CoNiB (space group Fdd2), Ga substituting for Co, 1 in 8 by DFT (LDA) (remark: doubtful: it includes the strain energy of another functional's geometry) → substitutional energy 0.88 eV
infinite-layer CaCuO2, substitutional nickel on the copper site (Ni(Cu)), 1 in 8 by DFT (LDA) (remark: doubtful: it includes the strain energy of another functional's geometry) → substitutional energy -0.02 eV
C1 Ga1 V2 (space group P6_3/mmc), substitutional nickel on the gallium site (Ni(Ga)), 1 in 8 by PET-OMat-S (machine-learned potential) → substitutional energy 0.91 eV
epsilon-FeSi (space group P2_13), substitutional zinc on the iron site (Zn(Fe)), 1 in 16 by BLYP (remark: doubtful: it includes the strain energy of another functional's geometry) → substitutional energy 1.45 eV
RbCuO (space group I4/mmm), Zn substituting for Cu, 1 in 12 by SevenNet-0 (machine-learned potential) → substitutional energy -0.17 eV
As3 Ga2 In5 P4 (space group Cm), substitutional silicon on the phosphorus site (Si(P)) (site 3 of 4), 1 in 12 by hybrid DFT (HSE06) → substitutional energy 2.06 eV
Cd1 O2 Zn1 (space group P2), substitutional indium on the cadmium site (In(Cd)) (site 2 of 2), 1 in 6 by DFT-PBEsol → substitutional energy -0.80 eV
Al2 In3 P1 Sb4 (space group R3m), substitutional germanium on the antimony site (Ge(Sb)) (site 2 of 4), 1 in 16 by r2SCAN+rVV10 → substitutional energy 0.69 eV
Na2ZrSe3 (space group C2/m), Mg substituting for Na (site 1 of 3), 1 in 12 by DFT-PBEsol → substitutional energy 0.47 eV
Ag1 Cu4 Sn1 (space group F-43m), substitutional germanium on the tin site (Ge(Sn)), 1 in 4 by DFT-PBEsol → substitutional energy 0.65 eV
B2 O6 Pt1 Sr1 (space group R-3), substitutional indium on the boron site (In(B)), 1 in 8 by DFT (r2SCAN) → substitutional energy 4.00 eV
Pt1 Si3 Y2 (space group P6/mmm), substitutional nickel on the platinum site (Ni(Pt)), 1 in 4 by DFT-PBEsol → substitutional energy 0.92 eV
BaAu2InBi (space group I-4m2), Cd substituting for In, 1 in 5 by PET-MAD-S 1.6 (machine-learned potential) → substitutional energy 0.14 eV
L12 PtCu3, substitutional lead on the platinum site (Pb(Pt)), 1 in 8 by DFT-PBEsol → substitutional energy 1.17 eV
Al1 Ge1 Y1 (space group I4/mmm), substitutional hafnium on the yttrium site (Hf(Y)), 1 in 10 by rev-vdW-DF2 (remark: doubtful: it includes the strain energy of another functional's geometry) → substitutional energy 0.85 eV
MnAl (space group Pm-3m), Mg substituting for Mn, 1 in 16 by r2SCAN+rVV10 → substitutional energy 1.02 eV